Computed values

Hf6Ni5Sb8 (I-4) was studied in r2SCAN, where its volume equals 19.2 Å³ per atom.